DFT results

## Y-Zn-Ga compound YZn2Ga2 [P4/nmm], neutral Ga_Zn center (4-fold site), 30-atom cell, μ_i = μ_i(pure element)
HSE06 results
remark: doubtful: it includes the strain energy of another functional's geometry
defect formation energy: -0.04 eV